| Compound | Space group | Functional | Heat of formation [eV/atom] | measured |
|---|---|---|---|---|
| Co14Pb7Te6Zr13 | #146 | r2SCAN | -0.45 | - |
| LiRbS4Zn3 | #119 | HSEsol | -0.83 | - |
| B3Na3O16Si5 | #173 | r2SCAN | -2.77 | - |
| Cr5LiS8 | #216 | r2SCAN | -1.06 | - |
| Cd(CN)2 | P-43m | r2SCAN | 0.34 | Cd(CN)2 (Pn-3m): formation enthalpy = 38.8 kcal/mol, or 0.337 eV/atom (298 K) |
| BBe2F2NaO3 | #4 | r2SCAN | -2.98 | - |
| FeO4W | #2 | r²SCAN+U | -1.98 | FeO4W (P2/c): formation enthalpy = -276 kcal/mol, or -1.99 eV/atom (298 K) |
| CsRh3PbTe2 | R-3m | r2SCAN | -0.28 | - |
| ClORb3 | #62 | PBE | -1.34 | - |
| Mg3Rh | #2 | r2SCAN | -0.31 | - |
| GaIr2Ti | #225 | PBE | -0.66 | - |
| Mg2Ni3O5 | R-3m | r2SCAN | -1.89 | - |